DFT results

[PBEsol on HSE06 geometries] ZnGaInO₄ (P2/m, no. 10), Li on the Zn site, Ga and Zn ordered in rows, charge +1, spin 1, about C1 symmetry, nucleus: In with 6 O at 2.15 to 2.26 Å, 3.09 Å from the atom with the most spin: ¹¹⁵In nuclear quadrupole coupling constant = 195 MHz, spin density integrated over the atom's Voronoi cell = -0.002 electrons
[r²SCAN] amorphous-phase Ga₂O₃, Ga atom (neighbours O at 1.83, 1.84 and 1.87 Å; H at 1.57 Å; nearest metal Ga at 2.87 Å; 1.57 Å from the defect) at interstitial H (charge -1; as H on metal; nearest metals Ga at 1.6 Å, Ga at 1.9 Å, Ga at 2.8 Å, Ga at 2.9 Å and Ga at 2.9 Å) (remark: such values missed their lab check; a learned potential made the glass; usually not the lowest form at this charge): ⁷¹Ga C_Q = 14.7 MHz, η (EFG) = 0.24
[r2SCAN+rVV10] GeAsSe (Pnna, no. 52), F on the Se site: net atomic charge of F from Bader analysis, defect charge state +1 = -0.75 e, net atomic charge of F from Bader analysis, defect charge state 0 = -0.75 e, net atomic charge of F from Bader analysis, defect charge state -1 = -0.77 e
[r²SCAN] interstitial N₂ molecule in amorphous In-Ga-Zn oxide (In:Ga:Zn = 3:1:2), charge 0, as an N2 molecule, with N bonded to Zn at 2.48 Å, and N bonded to no metal (remark: a learned potential made the glass): r(N–N) = 1.095 Å, highest harmonic frequency from a partial Hessian of the defect atoms only = 2362 1/cm, mean Bader charge on those nitrogen atoms = -0.06 e